Calculated properties

We ran DFT-r2SCAN on SrNiAs2 (Cmcm) and found that its mean atoms-in-molecules (AIM) basin volume for Sr is 18.1 Å³, its mean atoms-in-molecules (AIM) basin volume for Ni is 13.8 Å³ and its mean atoms-in-molecules (AIM) basin volume for As is 24.0 Å³.
When Na2Ru(OH)6 (P-3) is calculated with r2SCAN+rVV10, the mean atoms-in-molecules (AIM) basin volume for Na is 8.0 Å³, the mean atoms-in-molecules (AIM) basin volume for Ru is 11.0 Å³, the mean atoms-in-molecules (AIM) basin volume for O is 15.4 Å³ and the mean atoms-in-molecules (AIM) basin volume for H is 2.1 Å³.
When BaCuAgSb2 (P4/nmm) is calculated with r2SCAN+rVV10, the mean atoms-in-molecules (AIM) basin volume for Ba is 26.3 Å³, the mean atoms-in-molecules (AIM) basin volume for Cu is 16.5 Å³, the mean atoms-in-molecules (AIM) basin volume for Ag is 21.8 Å³ and the mean atoms-in-molecules (AIM) basin volume for Sb is 29.7 Å³.
When Na2Zn2O3 (P2_1/c) is calculated with DFT-r2SCAN, the mean atoms-in-molecules (AIM) basin volume for Na is 8.7 Å³, the mean atoms-in-molecules (AIM) basin volume for Zn is 11.5 Å³ and the mean atoms-in-molecules (AIM) basin volume for O is 16.1 Å³.
We ran r2SCAN+rVV10 on Ca3Ce2UAs6 (C2/m) and found that its mean atoms-in-molecules (AIM) basin volume for Ca is 14.4 Å³, its mean atoms-in-molecules (AIM) basin volume for Ce is 20.8 Å³, its mean atoms-in-molecules (AIM) basin volume for U is 21.1 Å³ and its mean atoms-in-molecules (AIM) basin volume for As is 34.8 Å³.
When Rh3Ir (I4/mmm) is calculated with DFT-r2SCAN, the mean atoms-in-molecules (AIM) basin volume for Rh is 13.3 Å³ and the mean atoms-in-molecules (AIM) basin volume for Ir is 15.3 Å³.
We ran r2SCAN+rVV10 on C12H12O4 (P2_1) and found that its mean atoms-in-molecules (AIM) basin volume for C is 9.0 Å³, its mean atoms-in-molecules (AIM) basin volume for H is 5.0 Å³ and its mean atoms-in-molecules (AIM) basin volume for O is 16.0 Å³.
When La6SnGe (P4/mmm) is calculated with DFT-r2SCAN, the mean atoms-in-molecules (AIM) basin volume for La is 28.1 Å³, the mean atoms-in-molecules (AIM) basin volume for Sn is 41.1 Å³ and the mean atoms-in-molecules (AIM) basin volume for Ge is 35.5 Å³.
When BaSn2 (P6_3/mmc) is calculated with DFT-r2SCAN, the mean atoms-in-molecules (AIM) basin volume for Ba is 31.2 Å³ and the mean atoms-in-molecules (AIM) basin volume for Sn is 38.5 Å³.
We ran DFT-r2SCAN on ScMgAg4 (Cmmm) and found that its mean atoms-in-molecules (AIM) basin volume for Sc is 11.4 Å³, its mean atoms-in-molecules (AIM) basin volume for Mg is 6.2 Å³ and its mean atoms-in-molecules (AIM) basin volume for Ag is 22.8 Å³.
When C6H14Cl2CuN6O4 (P2_1/c) is calculated with r2SCAN+rVV10, the mean atoms-in-molecules (AIM) basin volume for Cu is 12.0 Å³, the mean atoms-in-molecules (AIM) basin volume for C is 5.4 Å³, the mean atoms-in-molecules (AIM) basin volume for O is 15.7 Å³, the mean atoms-in-molecules (AIM) basin volume for N is 15.2 Å³, the mean atoms-in-molecules (AIM) basin volume for H is 3.5 Å³ and the mean atoms-in-molecules (AIM) basin volume for Cl is 30.8 Å³.
When Au2InGa3 (P-4m2) is calculated with DFT-r2SCAN, the mean atoms-in-molecules (AIM) basin volume for Au is 25.1 Å³, the mean atoms-in-molecules (AIM) basin volume for In is 20.1 Å³ and the mean atoms-in-molecules (AIM) basin volume for Ga is 17.0 Å³.
We ran r2SCAN+rVV10 on SnCl2·2H2O (P2_1/c) and found that its mean atoms-in-molecules (AIM) basin volume for Sn is 25.7 Å³, its mean atoms-in-molecules (AIM) basin volume for O is 16.6 Å³, its mean atoms-in-molecules (AIM) basin volume for H is 1.8 Å³ and its mean atoms-in-molecules (AIM) basin volume for Cl is 30.9 Å³.
We ran r2SCAN+rVV10 on C14H16Ag2F6N6O8S2 (C2/m) and found that its mean atoms-in-molecules (AIM) basin volume for Ag is 21.2 Å³, its mean atoms-in-molecules (AIM) basin volume for C is 8.6 Å³, its mean atoms-in-molecules (AIM) basin volume for O is 17.6 Å³, its mean atoms-in-molecules (AIM) basin volume for N is 13.6 Å³, its mean atoms-in-molecules (AIM) basin volume for H is 4.8 Å³ and its mean atoms-in-molecules (AIM) basin volume for S is 4.8 Å³.
We ran r2SCAN+rVV10 on BaAu2Sb2 (P2_1/m) and found that its mean atoms-in-molecules (AIM) basin volume for Ba is 26.7 Å³, its mean atoms-in-molecules (AIM) basin volume for Au is 25.8 Å³ and its mean atoms-in-molecules (AIM) basin volume for Sb is 26.5 Å³.
We ran r2SCAN+U on Fr2MnV2O6Br2 (Cmm2) and found that its mean atoms-in-molecules (AIM) basin volume for Fr is 41.5 Å³, its mean atoms-in-molecules (AIM) basin volume for Mn is 12.6 Å³, its mean atoms-in-molecules (AIM) basin volume for V is 7.9 Å³, its mean atoms-in-molecules (AIM) basin volume for O is 18.6 Å³ and its mean atoms-in-molecules (AIM) basin volume for Br is 38.7 Å³.